Calculated properties

crystal	symmetry	case	theory	mean outward displacement of first-shell atoms from the defect site [Å]	maximum host-atom displacement [Å]
ordered MoS₀.₅Se₁.₅	P3m1, trigonal	neutral antisite Se on the S sublattice, cell size N_atoms = 24	PBE+D3(BJ)	0.028	0.028